{"compound": "ZnO", "method": "r2SCAN meta-GGA", "remark": "doubtful: it includes the strain energy of another functional's geometry", "structural energy difference relative to the P42/mnm form [meV/atom]": -33.05}
{"compound": "bcc Ta", "method": "EAM (force field)", "structural energy difference relative to the P42/mnm form [meV/atom]": -37.56}
{"compound": "alpha-BeO", "method": "DFT (PBEsol)", "remark": "doubtful: it includes the strain energy of another functional's geometry", "structural energy difference relative to the P42/mnm form [meV/atom]": -18.78}
{"compound": "MgO", "method": "PET-OMAD-S (machine-learned potential)", "structural energy difference relative to the P42/mnm form [meV/atom]": -148.9}
{"compound": "cubic VS2", "space_group": "Pa-3", "method": "AM05", "remark": "doubtful: it includes the strain energy of another functional's geometry", "structural energy difference relative to the P42/mnm form [meV/atom]": 152.8}
{"compound": "trigonal NiBr2", "space_group": "P-3m1", "system": "started as C2/m", "method": "r2SCAN meta-GGA", "remark": "doubtful: it includes the strain energy of another functional's geometry", "structural energy difference relative to the P42/mnm form [meV/atom]": -318.9}